PET-MAD-S 1.6 (machine-learned potential) gives NaAlMo2O8 (P-3m1) (remark: without LO-TO splitting) a highest Γ-point phonon frequency of 982 cm⁻¹.
PET-OMAD-S (machine-learned potential) predicts that SnV2O6 (C2/c) (remark: without LO-TO splitting) has a highest Γ-point phonon frequency of 874 cm⁻¹.
DFT (PBEsol) predicts that B19 MoIr (Pmma) (remark: without LO-TO splitting) has a highest Γ-point phonon frequency of 226 cm⁻¹.
DFT (PBEsol) gives Au3Li (P4/mmm) (fixed Au3Zn cell) (remark: without LO-TO splitting) a highest Γ-point phonon frequency of 381 cm⁻¹.
rVV10 gives gamma-H4NBr (uniaxial strain ∥ [100]: +0.75%) (remark: without LO-TO splitting) a highest Γ-point phonon frequency of 3139 cm⁻¹. Measurements on unstrained H4NBr (phase II, disordered cubic (CsCl type), P-43m) find a highest zone-centre phonon of 3135 cm⁻¹ (single crystal, 300 K, F2 N-H stretch (nu3), highest Raman-active fundamental, Raman scattering).
rVV10 gives HRhSe2 (Pmn21) (fixed HRhS2 cell) (remark: without LO-TO splitting) a highest Γ-point phonon frequency of 2150 cm⁻¹.
r2SCAN+D3(BJ)-ATM predicts that Ba2ScAuO4 (P4/mmm) (remark: without LO-TO splitting) has a highest Γ-point phonon frequency of 687 cm⁻¹.
MACE-MPA-0 (machine-learned potential) gives Na2CsNbO4 (I-42m) (remark: without LO-TO splitting) a highest Γ-point phonon frequency of 746 cm⁻¹.